Calculations on the P–O complex (P_Si–O_N) in β-Si₃N₄ (P6₃/m, No. 176) (charge -2, on the N site with 3 Si at 1.73 Å) with DFT (r2SCAN) (remark: such values missed their lab check) yield an initial-state shift in N 1s core-electron binding energy (ΔCEBE) from its perfect-crystal value, for a single atom 3.5 Å from the defect center of -0.75 eV, an initial-state shift in N 1s core-electron binding energy (ΔCEBE) from its perfect-crystal value, for a single atom 4.1 Å from the defect center of -0.69 eV, a N 1s binding energy shift from the defect-free crystal in the initial-state approximation, for one atom 4.2 Å from the defect centre (lower value of 2 site types at this distance) of -1.17 eV, an initial-state ΔEB(N 1s) w.r.t. perfect crystal (one atom at r = 4.2 Å from defect center, higher-valued of 2 site types at this r) of -0.73 eV and an initial-state shift in N 1s core-electron binding energy (ΔCEBE) from its perfect-crystal value, for a single atom 4.3 Å from the defect center of -0.82 eV.
Calculations on the F–S complex (Fᵢ–S_N) in wurtzite GaN (charge 0) with DFT (r2SCAN) (remark: such values missed their lab check) yield a nitrogen 1s initial-state chemical shift in binding energy, referenced to the perfect lattice and averaged over the 2 atoms in the lower-valued of 2 distinct sets lying 2.7 Å from the centre of the defect of -0.35 eV, a mean N 1s BE shift vs. defect-free bulk in the initial-state approximation (2 atoms 2.7 Å from the defect centre, higher-valued of 2 groups at this distance) of -0.23 eV, an initial-state shift in N 1s core-electron binding energy (ΔCEBE) from its perfect-crystal value, for a single atom 3.6 Å from the defect center of -0.46 eV and an average change in nitrogen 1s binding energy from its perfect-crystal value for 2 atoms 4.1 Å from the defect center (initial-state approximation) of 0.13 eV.
Calculations on the H–B complex (Hᵢ–B_Al) in wurtzite AlN (P6₃mc, No. 186) (charge -1) with DFT (r2SCAN) (remark: such values missed their lab check) yield an average change in nitrogen 1s binding energy from its perfect-crystal value for 2 atoms 5.6 Å from the defect center (initial-state approximation) of -0.53 eV.